Computed values

Calculations on the (010) surface of Cd2ZnS2Se in Imm2 (4.1 Å film) with HSE06@PBE yield an electron affinity of 3.46 eV.

With vdW-DF, we obtain for the (001) monoclinic Bi₂Sn₂Ni₃ surface in C2/m, No. 12 (10.5 Å thick film) a work function Φ of 3.99 eV.

With rev-vdW-DF2, we obtain for hexagonal Nb₂CP in P6₃/mmc, No. 194 a DOS within ~0.2 eV of EF of 0.323 states/eV per atom.

Calculations on the (001) scheelite NbLaO₄ surface (5.7 Å thick film) with DFT-PBEsol yield a valence band maximum below the vacuum level of 6.80 eV.

With DFT-PBE, we obtain for the (101) β-HgCu₂I₄ surface (16.7 Å thick film) a surface energy of 0.06 J m⁻².

Calculations on the (112̄0) trigonal ordered Mg₀.₂₅Hg₀.₂₅Zn₀.₅O surface in P3m1, No. 156 (8.4 Å thick film) with DFT-PBE yield a mean nearest-neighbour distance of 1.977 Å, a slab thickness between the outermost nuclei of 7.531 Å and a minimum nearest-neighbour distance of 1.860 Å.

Experimentally, Ge0.8Si0.2 (alloy, Fd-3m) has a band gap of 0.86 eV (single crystal). Calculations on monoclinic ordered Ge₀.₈Si₀.₂ in C2/m, No. 12 with HSE06@PBE yield a calculated band-gap energy of 0.88 eV.

Calculations on monoclinic ordered Hf₀.₅Ti₀.₅N in P2/m, No. 10 with DFT-PBEsol yield a unit-cell parameter a of 5.340 Å, a lattice parameter b of 3.094 Å and a unit-cell parameter c of 7.559 Å.

With DFT-PBE, we obtain for PtGa in P213 a DOS within ~0.2 eV of EF of 0.212 states/eV per atom.

With DFT-PBE, we obtain for tetragonal WHfO₄ in P4/mmm, No. 123 a unit-cell parameter a of 3.577 Å, a unit-cell parameter c of 4.928 Å, a mass per unit volume of 11.23 g cm⁻³, a mean nearest-neighbour distance of 2.153 Å and a minimum nearest-neighbour distance of 2.144 Å.

Calculations on rhombohedral TiMg₂GeO₆ in R3, No. 146 with DFT (LDA) yield an electron effective mass of 1.38 m_0.

With DFT (LDA), we obtain for the V(Tl)⁰ defect in rhombohedral BiTlNa₆ in R3̄m, No. 166 (32 atoms per supercell) a DOS within ~0.4 eV of EF of 0.349 states/eV per atom.